{"compound": "Co4MgO28P8", "space_group": "P1, No. 1", "method": "r2SCAN+U", "Co 3d electron count per atom (filled states)": 6.8, "centroid of the occupied Co 3d PDOS (E_VBM = 0) [eV]": -4.54, "P 3p electron count per atom (filled states)": 1.1, "centroid of the occupied P 3p PDOS (E_VBM = 0) [eV]": -5.49, "O 2p electron count per atom (filled states)": 5.0, "centroid of the occupied O 2p PDOS (E_VBM = 0) [eV]": -3.10}
{"compound": "CaF2-type NiSi2", "method": "r²SCAN", "Ni 3d electron count per atom (filled states)": 8.8, "occupied Ni 3d band center relative to the Fermi level [eV]": -4.00, "Si 3p electron count per atom (filled states)": 2.8, "occupied Si 3p band center relative to the Fermi level [eV]": -5.48}